With r2SCAN+rVV10, we obtain for a Ni adatom on W(211) (remark: this method missed its lab check on metal adatoms; the program warned about an electronic state; the slab's magnetism may be an artefact) an E$_{ad}$, free-atom reference (negative for exothermic adsorption) of -5.062 eV.
With RPBE, we obtain for a V adatom on Zn(0001) (remark: the same calculation in r2SCAN+rVV10 missed its lab check on metal adatoms) an E$_{ad}$, free-atom reference (negative for exothermic adsorption) of -2.102 eV.
Calculations on a single Mn adatom on 3% biaxially tensile-strained Ti(0001) with RPBE (remark: the same calculation in r2SCAN+rVV10 missed its lab check on metal adatoms; functionals disagree on its spin) yield an E$_{ad}$, free-atom reference (negative for exothermic adsorption) of -2.735 eV.
Calculations on an individual Al adatom on a bare ($\bar{1}$11)-oriented monoclinic ZrO$_{2}$ substrate with rev-vdW-DF2 (remark: the same calculation in r2SCAN+rVV10 missed its lab check on metal adatoms) yield an E$_{ad}$, free-atom reference (negative for exothermic adsorption) of -2.328 eV.
Calculations on a single Al adatom on Pd(100) with r2SCAN+rVV10 (remark: this method missed its lab check on metal adatoms; the slab's magnetism may be an artefact) yield an E$_{ad}$, free-atom reference (negative for exothermic adsorption) of -5.746 eV.
With rev-vdW-DF2, we obtain for one antimony atom adsorbed on a 1T-phase HfS$_{2}$ monolayer (remark: not checked against measurements) an E$_{ad}$, free-atom reference (negative for exothermic adsorption) of -0.783 eV.
Calculations on a Zn adatom on Nb(110) with DFT (PBEsol) (remark: the same calculation in r2SCAN+rVV10 missed its lab check on metal adatoms) yield an E$_{ad}$, free-atom reference (negative for exothermic adsorption) of -1.613 eV.
Calculations on a single Fe adatom on Rh(111) with r2SCAN+rVV10 (remark: this method missed its lab check on metal adatoms; the slab's magnetism may be an artefact) yield an E$_{ad}$, free-atom reference (negative for exothermic adsorption) of -4.272 eV.
With DFT (PBEsol), we obtain for a single Co adatom on the Al(111) surface whose outermost layer is one-quarter Bi (remark: the same calculation in r2SCAN+rVV10 missed its lab check on metal adatoms; the adatom is metastable, as it's lower once it enters or rearranges the surface; the adatom is partly embedded, or the surface buckles under it; the added element's arrangement is assumed) an E$_{ad}$, free-atom reference (negative for exothermic adsorption) of -4.991 eV.
With rev-vdW-DF2, we obtain for one gold atom adsorbed on a 1T-phase ZrS$_{2}$ monolayer (remark: the same calculation in r2SCAN+rVV10 missed its lab check on metal adatoms) an E$_{ad}$, free-atom reference (negative for exothermic adsorption) of -1.575 eV.
Calculations on a single Bi atom adsorbed on clean TiC(100) with RPBE (remark: the same calculation in r2SCAN+rVV10 missed its lab check on metal adatoms) yield an E$_{ad}$, free-atom reference (negative for exothermic adsorption) of -1.707 eV.
With r2SCAN+rVV10, we obtain for a single W adatom on Cu(110) with both in-plane lattice constants reduced by 3% (remark: this method missed its lab check on metal adatoms; the adatom is metastable, as it's lower once it enters or rearranges the surface; the adatom is partly embedded, or the surface buckles under it) an E$_{ad}$, free-atom reference (negative for exothermic adsorption) of -4.531 eV.
With RPBE, we obtain for Co/Mo(2 ML)/Ta(110) (single adatom, pseudomorphic film) (remark: the same calculation in r2SCAN+rVV10 missed its lab check on metal adatoms; the added element's arrangement is assumed) an E$_{ad}$, free-atom reference (negative for exothermic adsorption) of -3.763 eV.
With r2SCAN+rVV10, we obtain for a single Cl atom adsorbed on clean MgO(100) (remark: not checked against measurements) an E$_{ad}$, free-atom reference (negative for exothermic adsorption) of -1.504 eV.
With DFT (PBEsol), we obtain for a single Bi adatom on Zr(0001) (remark: the same calculation in r2SCAN+rVV10 missed its lab check on metal adatoms) an E$_{ad}$, free-atom reference (negative for exothermic adsorption) of -4.401 eV.
With HSE06+D3(BJ)//r2SCAN+rVV10, we obtain for one nitrogen atom adsorbed on a 1T-phase SnS$_{2}$ monolayer (remark: not checked against measurements; the adatom is metastable, as it's lower once it enters or rearranges the surface) an E$_{ad}$, free-atom reference (negative for exothermic adsorption) of -2.017 eV.
With r2SCAN+rVV10, we obtain for a single Mg adatom on monolayer MoSe$_{2}$ (remark: this method missed its lab check on metal adatoms) an E$_{ad}$, free-atom reference (negative for exothermic adsorption) of -0.425 eV.
Calculations on a single Sn adatom on Si(100)-(2×1):Cl (1 Cl per Si dimer atom) with r2SCAN+rVV10 (remark: this method missed its lab check on metal adatoms; the adatom is metastable, as it's lower once it enters or rearranges the surface) yield an E$_{ad}$, free-atom reference (negative for exothermic adsorption) of -1.335 eV.
Calculations on a single Mn adatom on 1.5% biaxially tensile-strained Ir(111) with r2SCAN+rVV10 (remark: this method missed its lab check on metal adatoms; the program warned about an electronic state) yield an E$_{ad}$, free-atom reference (negative for exothermic adsorption) of -4.038 eV.
Calculations on Si₁/h-BN monolayer (single adatom) with r2SCAN+rVV10 (remark: not checked against measurements) yield an E$_{ad}$, free-atom reference (negative for exothermic adsorption) of -0.739 eV.
With DFT (PBEsol), we obtain for a single Mo adatom on Ag(111) with both in-plane lattice constants reduced by 3% (remark: the same calculation in r2SCAN+rVV10 missed its lab check on metal adatoms) an E$_{ad}$, free-atom reference (negative for exothermic adsorption) of -2.126 eV.
With r2SCAN+rVV10, we obtain for a single Pd atom adsorbed on clean InP(110) (remark: this method missed its lab check on metal adatoms; the adatom is metastable, as it's lower once it enters or rearranges the surface; it lies within the top layers, so is no ordinary adatom) an E$_{ad}$, free-atom reference (negative for exothermic adsorption) of -3.771 eV.
With HSE06+D3(BJ)//r2SCAN+rVV10, we obtain for a single Ge adatom on bare α-Al2O3(0001) (remark: not checked against measurements) an E$_{ad}$, free-atom reference (negative for exothermic adsorption) of -1.995 eV.
Calculations on an isolated Co adatom on fully H-terminated diamond(111), one H per top C atom with DFT (PBEsol) (remark: the same calculation in r2SCAN+rVV10 missed its lab check on metal adatoms; it has partly or wholly broken a bond of the surface) yield an E$_{ad}$, free-atom reference (negative for exothermic adsorption) of -1.077 eV.
Calculations on a single H adatom on bare TaC(100) with r2SCAN+rVV10 (remark: not checked against measurements) yield an E$_{ad}$, free-atom reference (negative for exothermic adsorption) of -2.475 eV.
Calculations on a single Sb adatom on monolayer WS2 with rev-vdW-DF2 (remark: not checked against measurements; a closer site of lower spin may have been missed) yield an E$_{ad}$, free-atom reference (negative for exothermic adsorption) of -0.290 eV.
Calculations on a single Pt adatom on monolayer MoS2 under 3% of biaxial tension with rev-vdW-DF2 (remark: the same calculation in r2SCAN+rVV10 missed its lab check on metal adatoms) yield an E$_{ad}$, free-atom reference (negative for exothermic adsorption) of -3.292 eV.
With HSE06+D3(BJ)//r2SCAN+rVV10, we obtain for one fluorine atom adsorbed on a 1T-phase HfSe$_{2}$ monolayer (remark: not checked against measurements; the program warned about an electronic state; may depend on the cell and k-mesh) an E$_{ad}$, free-atom reference (negative for exothermic adsorption) of -2.562 eV.
Calculations on a single O adatom on Au(111) with r2SCAN+rVV10 (remark: not checked against measurements) yield an E$_{ad}$, free-atom reference (negative for exothermic adsorption) of -3.097 eV.
Calculations on a C adatom on Re(0001) with DFT (PBEsol) (remark: not checked against measurements) yield an E$_{ad}$, free-atom reference (negative for exothermic adsorption) of -8.178 eV.
With RPBE, we obtain for a single Si adatom on Ru(10-10) (remark: not checked against measurements; the program warned about an electronic state; the slab's magnetism may be an artefact) an E$_{ad}$, free-atom reference (negative for exothermic adsorption) of -5.676 eV.
With r2SCAN+rVV10, we obtain for an Al adatom on Pt(100) (remark: this method missed its lab check on metal adatoms) an E$_{ad}$, free-atom reference (negative for exothermic adsorption) of -6.467 eV.